First-principles data

Pb2Bi2SnTe2Se2S2 in R-3m, rhombohedral was studied in HSE06 with spin-orbit coupling, where its band gap by HSE06 with spin-orbit coupling equals 0.36 eV, its inversion energy by HSE06 (negative if inverted) equals -0.36 eV and its topological band gap by HSE06 equals 0.36 eV.

Within HSE06 with spin-orbit coupling, SrSb4Se4 in P-3m1, trigonal is found to have a band gap by HSE06 with spin-orbit coupling of 0.12 eV, an inversion energy by HSE06 (negative if inverted) of -0.26 eV and a topological band gap by HSE06 of 0.00 eV.